Calculated properties

We ran a collision-limit estimate on ωB97M-V//PBE0-D3(BJ) on the gas-phase reaction Co(acnac)2 → Co(acnac) + acnac (acnac: 4-methylamino-3-penten-2-onato) (remark: not checked against measurements; a ground state's spin is unsure) and found that its upper-limit estimate of log10(k_∞ / s⁻¹) at T = 200 °C is -26.4, its upper-limit estimate of log10(k_∞ / s⁻¹) at T = 300 °C is -18.2 and its upper-limit estimate of log10(k_∞ / s⁻¹) at T = 400 °C is -12.4.
When the gas-phase reaction WOF4(PMe3) → WOF4 + PMe3 is calculated with a collision-limit estimate on ωB97M-V//PBE0-D3(BJ) (remark: not checked against measurements), the upper-limit estimate of log10(k_∞ / s⁻¹) at T = 200 °C is 7.3, the upper-limit estimate of log10(k_∞ / s⁻¹) at T = 300 °C is 9.0 and the upper-limit estimate of log10(k_∞ / s⁻¹) at T = 400 °C is 10.3.
When the gas-phase reaction La(iPr-fmd)3 → La(iPr-fmd)2 + iPr-fmd (iPr-fmd: N,N'-diisopropylformamidinato) is calculated with a collision-limit estimate on PBE0-D3(BJ) (remark: not checked against measurements), the upper-limit estimate of log10(k_∞ / s⁻¹) at T = 200 °C is -29.5, the upper-limit estimate of log10(k_∞ / s⁻¹) at T = 300 °C is -20.5 and the upper-limit estimate of log10(k_∞ / s⁻¹) at T = 400 °C is -14.1.
We ran a collision-limit estimate on ωB97M-V//PBE0-D3(BJ) on the gas-phase reaction Ca(dmamp)2 → Ca(dmamp) + dmamp (dmamp: 1-dimethylamino-2-methyl-2-propoxo) (remark: not checked against measurements) and found that its upper-limit estimate of log10(k_∞ / s⁻¹) at T = 200 °C is -30.7, its upper-limit estimate of log10(k_∞ / s⁻¹) at T = 300 °C is -21.7 and its upper-limit estimate of log10(k_∞ / s⁻¹) at T = 400 °C is -15.4.
We ran a collision-limit estimate on ωB97M-V//PBE0-D3(BJ) on the gas-phase reaction AlFCl2 → AlCl2 + F (remark: not checked against measurements) and found that its upper-limit estimate of log10(k_∞ / s⁻¹) at T = 200 °C is -53.6, its upper-limit estimate of log10(k_∞ / s⁻¹) at T = 300 °C is -41.3 and its upper-limit estimate of log10(k_∞ / s⁻¹) at T = 400 °C is -32.6.
When the gas-phase reaction BMe3(NMe3) → BMe3 + NMe3 is calculated with a collision-limit estimate on CCSD(T)//PBE0-D3(BJ) (remark: not checked against measurements), the upper-limit estimate of log10(k_∞ / s⁻¹) at T = 200 °C is 11.5 and the upper-limit estimate of log10(k_∞ / s⁻¹) at T = 300 °C is 12.9.
When the gas-phase reaction NiF2 → NiF + F is calculated with a collision-limit estimate on ωB97M(2)//PBE0-D3(BJ) (remark: not checked against measurements; the program warned about an electronic state), the upper-limit estimate of log10(k_∞ / s⁻¹) at T = 200 °C is -35.2, the upper-limit estimate of log10(k_∞ / s⁻¹) at T = 300 °C is -26.1 and the upper-limit estimate of log10(k_∞ / s⁻¹) at T = 400 °C is -19.8.
When the gas-phase reaction ZnMe(OCH2CF3) → ZnMe + OCH2CF3 is calculated with a collision-limit estimate on r2SCAN-D4//PBE0-D3(BJ) (remark: not checked against measurements), the upper-limit estimate of log10(k_∞ / s⁻¹) at T = 200 °C is -22.8, the upper-limit estimate of log10(k_∞ / s⁻¹) at T = 300 °C is -15.6 and the upper-limit estimate of log10(k_∞ / s⁻¹) at T = 400 °C is -10.5.